crystal & space group & functional & average DOS within approximately ±0.2 eV of the Fermi level [states/eV per atom] \\
\hline
Ti5C4O & Immm & r²SCAN & 0.253 \\